First-principles data

Q: What does HSE06 give for the (V_N + In_Ga) complex in wurtzite gallium(III) nitride (charge +2, spin 1/2, about Cs symmetry, nucleus: Ga with 4 N at 1.92 to 2.01 Å, 5.19 Å from the atom with the most spin) (remark: rough, as it's sensitive to the k-mesh; the isotropic part lacks core polarization)?
A: The ⁶⁹Ga principal hyperfine coupling constant (smallest in magnitude) is 15.9 MHz, the intermediate-magnitude principal value of the ⁶⁹Ga hyperfine tensor is 16.1 MHz and the ⁶⁹Ga A-tensor eigenvalue of largest magnitude is 20.7 MHz.

Q: What does HSE06 give for Mn on Ga's site in zinc-blende GaAs in F-43m (charge 0, spin 2, about C3v symmetry, nucleus: Ga with 4 As at 2.43 to 2.46 Å, 4.04 Å from the atom with the most spin, mean of 6 alike) (remark: the isotropic part lacks core polarization)?
A: The ⁶⁹Ga principal hyperfine coupling constant (smallest in magnitude) is 17.1 MHz, the intermediate-magnitude principal value of the ⁶⁹Ga hyperfine tensor is 17.4 MHz and the ⁶⁹Ga A-tensor eigenvalue of largest magnitude is 19.5 MHz.